Computed values

Compound; Symmetry; Functional; Result
Ca2IrCu3Ga4; P-4m2; r2SCAN; "plasma energy ħω_p 4.95 eV; r.m.s. Fermi speed 6.76 ×10⁵ m/s; ρ0 × λ 14.4 ×10⁻¹⁶ Ω m²; ωp,min 2.57 eV; largest principal value of ωp 5.78 eV; resistivity–mean free path product along the best axis 10.6 ×10⁻¹⁶ Ω m²"
W2Al; P-3m1; r2SCAN; "plasma energy ħω_p 6.10 eV; r.m.s. Fermi speed 6.72 ×10⁵ m/s; ρ0 × λ 9.53 ×10⁻¹⁶ Ω m²; ωp,min 5.40 eV; largest principal value of ωp 6.43 eV; resistivity–mean free path product along the best axis 8.73 ×10⁻¹⁶ Ω m²"
YTiIr2; Fm-3m; r2SCAN; "plasma energy ħω_p 4.54 eV; r.m.s. Fermi speed 4.09 ×10⁵ m/s; ρ0 × λ 10.7 ×10⁻¹⁶ Ω m²; transport spin polarisation 53 %"
NbMnRu2; Fm-3m; r2SCAN; "plasma energy ħω_p 4.08 eV; r.m.s. Fermi speed 3.42 ×10⁵ m/s; ρ0 × λ 11.5 ×10⁻¹⁶ Ω m²"
LaIr6Ge3Si; P-6m2; r2SCAN; "plasma energy ħω_p 2.72 eV; r.m.s. Fermi speed 3.52 ×10⁵ m/s; ρ0 × λ 26.9 ×10⁻¹⁶ Ω m²; ωp,min 2.49 eV; largest principal value of ωp 3.11 eV; resistivity–mean free path product along the best axis 23.9 ×10⁻¹⁶ Ω m²"
YZr2P3; Immm; r2SCAN; "plasma energy ħω_p 5.24 eV; r.m.s. Fermi speed 7.84 ×10⁵ m/s; ρ0 × λ 14.4 ×10⁻¹⁶ Ω m²; ωp,min 4.79 eV; largest principal value of ωp 5.60 eV; resistivity–mean free path product along the best axis 12.7 ×10⁻¹⁶ Ω m²"
Sr2NiGe3; Pmm2; r2SCAN; "plasma energy ħω_p 3.36 eV; r.m.s. Fermi speed 5.12 ×10⁵ m/s; ρ0 × λ 23.7 ×10⁻¹⁶ Ω m²; ωp,min 2.38 eV; largest principal value of ωp 3.91 eV; resistivity–mean free path product along the best axis 18.1 ×10⁻¹⁶ Ω m²"
Ba8PtIn2; C2/m; r2SCAN; "plasma energy ħω_p 1.45 eV; r.m.s. Fermi speed 2.31 ×10⁵ m/s; ρ0 × λ 60.2 ×10⁻¹⁶ Ω m²; ωp,min 1.05 eV; largest principal value of ωp 1.74 eV; resistivity–mean free path product along the best axis 43.2 ×10⁻¹⁶ Ω m²"
Nb2NiB2; Cmmm; r2SCAN; "plasma energy ħω_p 3.36 eV; r.m.s. Fermi speed 3.22 ×10⁵ m/s; ρ0 × λ 16.3 ×10⁻¹⁶ Ω m²; ωp,min 3.15 eV; largest principal value of ωp 3.51 eV; resistivity–mean free path product along the best axis 16.1 ×10⁻¹⁶ Ω m²"
Ag2Ni2SbO6; C2/m; r2SCAN+U; "plasma energy ħω_p 0.69 eV; r.m.s. Fermi speed 0.95 ×10⁵ m/s; ρ0 × λ 114 ×10⁻¹⁶ Ω m²; ωp,min 0.51 eV; largest principal value of ωp 0.82 eV; resistivity–mean free path product along the best axis 94.3 ×10⁻¹⁶ Ω m²"
La6CuSb2; P-62m; r2SCAN+rVV10; "plasma energy ħω_p 1.93 eV; r.m.s. Fermi speed 2.47 ×10⁵ m/s; ρ0 × λ 35.3 ×10⁻¹⁶ Ω m²; ωp,min 1.67 eV; largest principal value of ωp 2.36 eV; resistivity–mean free path product along the best axis 23.3 ×10⁻¹⁶ Ω m²"
HoRhSi; Pnma; r2SCAN; "plasma energy ħω_p 3.04 eV; r.m.s. Fermi speed 3.93 ×10⁵ m/s; ρ0 × λ 21.8 ×10⁻¹⁶ Ω m²; ωp,min 2.60 eV; largest principal value of ωp 3.61 eV; resistivity–mean free path product along the best axis 15.3 ×10⁻¹⁶ Ω m²"